Task: estimate the r²SCAN ΔSCF on r²SCAN+rVV10 geometries result for a surface Hf atom (bonded to 4 O and 2 F, and to O of the adsorbate; 1.1 Å below the adsorbate-free surface's top heavy atom) beside intact adsorbed CO2 on fluorinated m-HfO2(001) with 7.6 bridging F/nm² (0.95 nm⁻² coverage) (remark: its lab check passed, but had no case like this; one of several forms of this termination; the surface is metastable, as it has a lower form; its calibration, in a metal, may not carry over; less sure for a transition metal in a compound).
Answer: core-level Hf 4f7/2 binding energy (from the vacuum level of the adsorbate-free surface, calibrated to one measured line) 22.80 eV